First-principles data

Bi on Te's site in rhombohedral Sb2Te3 [R-3m] (on the 6c site with 3 Sb neighbours at a mean 3.00 Å) was studied in DFT-HSE06 (remark: this method missed its lab check), where its highest stable charge q equals 0.00 e and its lowest thermodynamically stable charge state equals -1 e.
Cd on Zr's site in ZrSiO4 [I41/amd] was studied in r²SCAN with HSE06 band edges (remark: a further charge may be stable), where its highest stable charge q equals 0.00 e and its lowest thermodynamically stable charge state equals -2 e.
A F atom occupying a Se lattice site in MgZn<sub>3</sub>Se<sub>4</sub> [P-43m, cubic] (an ordered alloy) was studied in DFT-HSE06 (remark: this method missed its lab check), where its highest stable charge q equals 1 e and its lowest thermodynamically stable charge state equals -1 e.
Within DFT-HSE06, an Ag atom occupying a Hf lattice site in t-HfO<sub>2</sub> (remark: a further charge may be stable) is found to have a highest stable charge q of 1 e and a lowest thermodynamically stable charge state of -4 e.
Within r²SCAN with HSE06 band edges, interstitial Fe in HfZrO4 [P21] (an ordered alloy) (remark: a lower state may be missing; the carriers may be the host's own; a charge may not be stable) is found to have a highest stable charge q of 5 e.
Ni on Mg's site in Mg3CdTe4 [P-43m] (an ordered alloy) was studied in DD-RSH-CAM (remark: this method missed its lab check), where its highest stable charge q equals 0.00 e and its lowest thermodynamically stable charge state equals -1 e.
Within r²SCAN+rVV10 with HSE06 band edges, Ag in an interstitial position in As<sub>2</sub>Se<sub>3</sub> [C2/m, monoclinic] (remark: a lower state may be missing; this method missed its lab check) is found to have a highest stable charge q of 1 e.
Within DD-RSH-CAM, interstitial Ta in InAlP2 [P-4m2] (remark: a lower state may be missing; a charge may not be stable; a further charge may be stable; this method missed its lab check) is found to have a highest stable charge q of 5 e and a lowest thermodynamically stable charge state of -1 e.